DFT results

Within HSE06, V_O + N near the interface of a-Al2O3 on a-InGa3Zn2O8 (distance from interface 1 into the amorphous InGa3Zn2O8: 2.6 Å) (remark: one site in one model; the glass itself may hold the carrier; this method missed its lab check) is found to have a transition level above valence band of amorphous InGa3Zn2O8 (+1/-1) of 2.43 eV. Within r2SCAN, V_O + N near the interface of a-HfO2 on a-InGa3Zn2O8 (distance from interface 1 into the amorphous HfO2: 1.0 Å) (remark: one site in one model; includes a wider rearrangement of the stack; the same calculation in HSE06 missed its lab check) is found to have a transition level above valence band of amorphous InGa3Zn2O8 (+4/+3) of 1.24 eV and a transition level above valence band of amorphous InGa3Zn2O8 (+3/-1) of 1.48 eV.